Task: estimate the HSE06 result for Ni3FeB2 (C2).
Answer: N(E) within ~0.4 eV of EF 0.298 states/eV per atom, spin polarization near EF -24.62 % and maximum local spin moment 2.920 μB

Q: What does r2SCAN+D3(BJ) give for a (010) slab of Cu2La2O5 (Pbam) (5.2 Å film)?
A: The γ_surf is 0.97 J m⁻².

Q: What does rev-vdW-DF2 give for Pd6La2P (R-3m) (remark: doubtful: it includes the strain energy of another functional's geometry)?
A: The E_form is -0.86 eV per atom.

Q: What does r2SCAN give for ordered VZn0.5Hg1.5Ga (Fmmm)?
A: The ρ_calc is 11.28 g/cm3, the avg. NN distance rNN is 2.825 Å, the unit cell dimension a is 7.968 Å, the unit cell dimension b is 8.014 Å, the c-axis length is 8.376 Å and the average bond length from Zn to its 12 closest atoms is 2.871 Å.

Task: estimate the r2SCAN result for Au3Ba6SbAs2 (Immm).
Answer: ΘD (elastic) 178.2 K

Q: What does HSE06 give for Nb substituting for W (next to 3 Se and 3 Te) in TaW3Se6Te2 (P-6m2) (1 in 9) (remark: doubtful: it includes the strain energy of another functional's geometry)?
A: The energy of substitution is -0.98 eV.

Task: estimate the HSE12 result for the (001) surface of SnGeO4 (C2/m) (22.3 Å film).
Answer: calculated minimum vertical band gap 4.612 eV

Q: What does HSEsol give for the (100) surface of Zn2GaPN4 (I-4) (8.9 Å film)?
A: The calculated energy band gap is 1.80 eV.

Q: What does rev-vdW-DF2 give for a (101) slab of InAgBa4 (P4/mmm) (7.9 Å film)?
A: The N(E) within ~0.2 eV of EF is 0.963 states/eV per atom.

Task: estimate the LDA result for a (110) slab of SnCr4S8 (F-43m) (10.6 Å film) (remark: doubtful: it includes the strain energy of another functional's geometry).
Answer: γ_surf 0.88 J m⁻²

Task: estimate the r2SCAN+D3(BJ) result for Cd replacing Ta (CdTa) in double perovskite TaAlSr2O6 (1 in 4).
Answer: calculated widest DOS gap near the Fermi level EF 3.720 eV and calculated E_LUMO − E_HOMO 0.000 eV

Q: What does PBEsol give for a neutral Si-site vacancy (VSi) in TaSi2 (P3_212) (27-atom cell)?
A: The N(E) within ~0.4 eV of EF is 0.303 states/eV per atom.

Q: What does r2SCAN give for La6BiSbO6 (Cm)?
A: The ρ_calc is 6.697 g/cm3, the avg. NN distance rNN is 2.500 Å, the unit cell dimension a is 13.90 Å, the unit cell dimension b is 4.143 Å, the c-axis length is 12.38 Å and the angle between the a and c axes of the conventional cell is 118.7 °.

Task: estimate the PBEsol result for ordered In0.2Ga0.8As0.4Sb0.6 (R3m).
Answer: lowest zone-center optical phonon frequency (negative if imaginary) 31.86 cm^-1

Task: estimate the r2SCAN result for In replacing Al (InAl) (next to 3 Ag and 9 Al) in Al2CuAg (P3m1) (1 in 18).
Answer: unit cell dimension a 2.868 Å, c-axis length 8.610 Å, average nearest-neighbor distance at the 12-coordinate dopant site 2.888 Å and volume change per atom 1.601 %

Task: estimate the r2SCAN result for a neutral P-site vacancy (VP) (site 3 of 8) in ordered In0.5Ga0.25Al0.25P (Pm) (32-atom cell).
Answer: average outward movement of the atoms coordinating the defect site -0.046 Å and largest atomic shift in the host crystal 0.651 Å

Task: estimate the PET-MAD-S 1.6 (machine-learned potential) result for Zr replacing Ta (ZrTa) (site 2 of 2) in MoW4Ta3 (P4/mmm) (1 in 12).
Answer: energy of substitution 0.60 eV

Q: What does PBEsol give for PtRhScY (P4mm)?
A: The lowest zone-center optical phonon frequency (negative if imaginary) is 88.83 cm^-1.

Task: estimate the PBEsol result for a (010) slab of CaKBrI2 (P2_1/m) (4.6 Å film).
Answer: γ_surf 0.15 J m⁻²

Q: What does HSE06 give for a (0001) slab of Cd2EuSb2 (P-3m1) (22.3 Å film)?
A: The maximum local spin moment is 6.984 μB.

Task: estimate the BEEF-vdW result for a (010) slab of Ti3C2O (C2/m) (4.5 Å film).
Answer: workfunction 3.66 eV

Q: What does HSE06 give for a (10-10) slab of RhKTe2 (P-3m1) (14.1 Å film)?
A: The electron affinity is 3.49 eV.

Q: What does HSE06 give for Ni2LaGeN (Cmcm) (remark: doubtful: it includes the strain energy of another functional's geometry)?
A: The E_form is -0.67 eV per atom.

Q: What does HSEsol give for PdFe7B4 (Amm2) (far pair) (remark: doubtful: it includes the strain energy of another functional's geometry)?
A: The pair interaction energy (negative = attractive) is -0.023 eV.

Q: What does r2SCAN give for ZrIrPt2 (P4/mmm)?
A: The N(E) within ~0.4 eV of EF is 0.519 states/eV per atom.

Task: estimate the HSE06 result for AlZnVTi3C2 (Cm).
Answer: N(E) within ~0.4 eV of EF 0.320 states/eV per atom

Q: What does r2SCAN give for a neutral In-site vacancy (VIn) (12-fold site) in In5PdCa (P4/mmm) (28-atom cell)?
A: The average outward movement of the atoms coordinating the defect site is -0.053 Å and the largest atomic shift in the host crystal is 0.093 Å.

Q: What does HSE06 give for SnInSb (P6_3mc)?
A: The N(E) within ~0.4 eV of EF is 0.353 states/eV per atom.

Q: What does mBEEF give for a (100) slab of Au3Zr (Pmmn) (7.2 Å film)?
A: The N(E) within ~0.2 eV of EF is 0.806 states/eV per atom.

Task: estimate the r2SCAN result for a (110) slab of Ru4VZr5 (P4/mmm) (6.8 Å film).
Answer: net magnetic moment μ 0.32 μB/atom

Task: estimate the r2SCAN result for TiSiO4 (P6_3mc) (remark: doubtful).
Answer: hole effective mass (harmonic mean over directions) 1.875 m_0

In the lab, undoped Ta2O5 (phase not stated) shows a band gap of 3.9 eV.
Q: What does HSE06 give for Sb substituting for Ta in B-Ta2O5 (C2/c) (1 in 8)?
A: The calculated widest DOS gap near the Fermi level EF is 4.578 eV and the calculated E_LUMO − E_HOMO is 4.578 eV.